Calculated properties

At the r²SCAN+rVV10 level, chalcopyrite cadmium silicon arsenide shows a formation energy per atom of -0.19 eV per atom. Experiment gives it a formation enthalpy of -74.5 kJ/mol. At the HSE06 defect energies with mass action level, MoS2, doped with 10^20.5 cm⁻³ Ta, grown at 1100 °C with anion share 0.9 shows a log₁₀(p/cm⁻³) of 20.50, a log₁₀ solid solubility (cm⁻³) of 20.78 and a dopant chemical potential relative to saturation of -0.203 eV. At the a learned potential, on slabs that it relaxed and DFT didn't level, trigonal Hg2N4Zr5 [P-3m1] shows a Wulff-averaged surface energy from slabs optimized by a machine learning interatomic potential without DFT relaxation of 1.54 J m⁻², a fractional contribution of the dominant facet family to the Wulff surface area, using MLFF-relaxed rather than DFT-relaxed slabs of 64 %, a flatness of the equilibrium crystal shape from slabs relaxed with a machine-learning potential rather than DFT of 1.42, an elongation of the Wulff construction from slabs optimized with a machine learning interatomic potential but not with DFT of 1 and a sphericity of the equilibrium crystal shape from slabs relaxed with a machine-learning potential rather than DFT of 0.85. At the r²SCAN+rVV10 level, monoclinic scandium thiophosphate [C2/m] shows a volume per atom of 22.6 A^3/atom.